Calculations on NiCo4VS8 (R3m) with r²SCAN+U (remark: without LO-TO splitting) yield a highest zone-center phonon frequency of 444 cm⁻¹.
With r²SCAN + SOC, we obtain for Bi2Sn2Se5 (P-3m1) (remark: The undoped crystal's own electrons and holes change the coefficient by 10 μV/K or more up to 10¹⁹ per cm³ at 300 K, up to 10²⁰ at 600 K and up to 10²⁰ at 900 K, and the second set's often at heavier doping and lower temperature too. Those values hang on the gap, and on giving electrons and holes the same relaxation time. r2SCAN usually makes a gap too narrow. HSE06 gives these bands a gap of 0.14 eV) a undoped Seebeck coefficient (300 K) of 99 μV/K, a undoped Seebeck coefficient (600 K) of 118 μV/K and a undoped Seebeck coefficient (900 K) of 90 μV/K.
Calculations on AgSc(SO4)2 (C2/m) with DFT-r2SCAN yield a strongest infrared line of 1016 cm-1, a strongest infrared line's intensity of 2979 km/mol, a total infrared intensity of 10472 km/mol and a highest polar longitudinal frequency of 1281 cm-1.
With r²SCAN + SOC, we obtain for p-type transport in post-perovskite NaMgF3 (remark: The holes are so heavy that they may hop rather than move in bands, which the calculation assumes) a Seebeck coefficient at 300 K (doping 1e+18 per cm³) of 799 μV/K, a Seebeck coefficient at 300 K (doping 1e+19 per cm³) of 601 μV/K, a Seebeck coefficient at 300 K (doping 1e+20 per cm³) of 407 μV/K and a Seebeck coefficient at 300 K (doping 1e+21 per cm³) of 238 μV/K.
Calculations on Ga5P3Te2S (Pmm2) with DFT-r2SCAN (remark: signs depend on the cell's orientation) yield an electrons' part of the Pockels coefficient (r51) of 2.69 pm/V, an electrons' part of the Pockels coefficient (r23) of -3.31 pm/V, an electrons' part of the Pockels coefficient (r42) of -3.45 pm/V, an electrons' part of the Pockels coefficient (r13) of 2.60 pm/V and an electrons' part of the Pockels coefficient (r33) of 0.46 pm/V.
With DFT-r2SCAN, we obtain for half-Heusler HfRhSb (F-43m) a mean on site force constant (Hf) of 192 N/m, a mean on site force constant (Rh) of 193 N/m and a mean on site force constant (Sb) of 185 N/m.
With r²SCAN+rVV10, we obtain for GeSi2As3 (C2/m) (calculated at 600 K) a median speed (heat carriers along the best direction) of 2.2 km/s and a median lifetime (heat carriers along the best direction) of 18 ps.
With DFT-r2SCAN, we obtain for SrAl4S7 (Pmn2_1) (remark: signs depend on the cell's orientation) a second-harmonic coefficient (d33) of -5.12 pm/V, a second-harmonic coefficient (d31) of 1.87 pm/V and a second-harmonic coefficient (d32) of 1.78 pm/V.
With r²SCAN+rVV10, we obtain for ordered InTe0.5Se0.5 (P-6m2) (calculated at 300 K) a frequency below which heat is carried (50%) of 36 cm-1 and a frequency below which heat is carried (90%) of 68 cm-1.
Calculations on BaSrPtO3 (C2/m) with DFT-r2SCAN yield an energy above hull of 6 meV/atom, a cohesive energy of 5.23 eV/atom, a density of 7.88 g/cm³ and a formation energy with spin-orbit coupling of -2.225 eV/atom.
Calculations on Mg2AlO2(BO3) (Pbam) with DFT-r2SCAN yield a highest phonon frequency of 1432 cm-1, a highest longitudinal phonon frequency at gamma of 1432 cm-1, a mean phonon frequency of 519 cm-1, a Debye temperature of the mean phonon frequency of 996 K, a widest phonon gap of 238 cm-1 and a zero point energy of 96.6 meV/atom.
Calculations on Pb2O3 (R-3) with r²SCAN+rVV10 yield a rms displacement along one axis at 0 K (Pb) of 0.033 Å and a rms displacement along one axis at 0 K (O) of 0.063 Å.